[rev-vdW-DF2] adsorbate-free Cu(111) surface, ordered monolayer of the thiol C6H6S (R-SH → RS* + ½ H2, R = phenyl) (remark: not checked against measurements; without the metal adatoms that real thiolates bind; a small difference, which magnifies errors): reaction energy per added molecule (on going from 3.64 to 4.55 per nm², negative if favourable) = -1.1 eV, reaction energy per added molecule (on going from 4.55 to 5.21 per nm², negative if favourable) = 0.4 eV